Within DFT (r2SCAN), B1 Co1 Fe3 Y1 (P6/mmm, hexagonal) is found to have an average Bader charge of Y of 1.66 e, an average Bader charge of Fe of -0.05 e, an average Bader charge of Co of -0.53 e and an average Bader charge of B of -0.97 e.
F5 K1 Si1 (Imm2, orthorhombic) was studied in DFT (r2SCAN), where its average Bader charge of K equals 0.93 e, its average Bader charge of Si equals 3.40 e and its average Bader charge of F equals -0.87 e.